| Formula | Symmetry | Theory | in-plane strain for the best simple symmetry-conserving match to (111)-oriented SrTiO$_3$ [%] |
|---|---|---|---|
| Lu$_3$Zr$_4$O$_{12}$ | R3 | r2SCAN | 0.4 |
| Tl$_3$W$_4$O$_{12}$ | Im$\bar{3}$m | r2SCAN | 0.8 |